DFT results

When a random solid solution of ZnTe0.489Se0.511 (No. 216) is calculated with r²SCAN+rVV10, the E_form is -0.7 eV/atom. We ran r²SCAN with HSE06 band edges on Zr_Al in monoclinic Al7BN8 (No. 8) (site multiplicity 4, Wyckoff letter b, coordinates 0.34, 0.24, 0.17) and found that its FWHM at 300 K of the luminescence from hole capture by a centre of charge 0 is 0.68 eV.